DFT results

Formula; Space group; Functional; Calculated energy gap [eV]
monoclinic Sn₂HfGeO₈; P2/m; DD-r2SCANH; 4.40